Computed values

Calculations on As$_{2}$Ca$_{3}$F$_{4}$Hf (space group P$\bar{3}$m1, no. 164) with DFT (r2SCAN) yield an elastic shear modulus of 50 GPa and a Young's modulus of 124 GPa.
With DFT (r2SCAN), we obtain for BBaFO$_{4}$Ti (space group P1, no. 1) an elastic shear modulus of 32 GPa and a Young's modulus of 83 GPa.